DFT results

We ran r²SCAN+rVV10 on Hg3TeSe2 in Cc and found that its shear modulus μ is 13 GPa and its elastic modulus is 35 GPa. When Ti2V2C3 in C2/m is calculated with r2SCAN, the density ρ is 5.14 g/cm3, the energy relative to competing phases is -8 meV/atom, the cohesive energy (E_coh) is 6.74 eV atom⁻¹ and the electronic density of states at the Fermi level N(E_F) is 0.38 per eV per atom. We ran r2SCAN on GaSiTe in R-3m and found that its calculated direct band gap is 1.35 eV. When Ti2InN MAX phase is calculated with phonons alone in r²SCAN, at 300 K, the 300 K mean free path of conduction electrons is 6.67 nm. We ran r2SCAN on RaNb8O14 in Pbam and found that its total magnetic moment per atom is 0.00 Bohr magnetons per atom. We ran r2SCAN on ZrPt in Cmcm and found that its shear modulus μ is 59 GPa and its elastic modulus is 159 GPa. When Ba2MgH6 in P-3m1 is calculated with r²SCAN with independent particles and HSE06's gap, where absorption reaches 1 per μm (remark: by direct transitions alone, 0.16 eV above the indirect gap), the photon energy at which the absorption coefficient reaches 1 μm⁻¹ is 4.04 eV. We ran r²SCAN+U on Gd3CuO6 in P-1 (temperature: 300) and found that its r2SCAN+U BTE 4ph share of heat-carrying phonon scattering at T = 300 K is 15.1 % and its MFP above which phonons contribute half of κ_L at 300 K from the Boltzmann transport equation with r²SCAN+U is 15.6 nm. We ran r2SCAN on MnPt (101) in P4/mmm and found that its vacuum work function is 4.92 eV. When CaAu4Al2 in I4/mmm is calculated with r2SCAN, the bulk modulus K is 115 GPa. When CdGaON in Pca21 is calculated with BSE on r²SCAN, the N K-edge XLD is 1.03 Mb and the E_CBM − E_peak for the first N K-edge XANES peak (BSE) is -1.3 eV. When HfNb5C5 in C2/m is calculated with r²SCAN, from the optical spectrum, the intraband plasma energy ħω_p is 3.55 eV. When CuMg2InSe4 in Cm is calculated with r²SCAN+rVV10, the shear modulus μ is 18 GPa and the elastic modulus is 49 GPa. We ran r²SCAN+rVV10 on Sc2Ni (111) in Fd-3m (NM calculation) and found that its specific surface energy is 1.61 J/m^2. We ran r²SCAN+rVV10 on chalcopyrite CuGaTe2 in I-42d and found that its total magnetic moment per atom is 0.00 Bohr magnetons per atom. When CsDyS2 in P63/mmc is calculated with r²SCAN+rVV10 (remark: 4f moments left out), the total magnetic moment per atom is 0.00 Bohr magnetons per atom.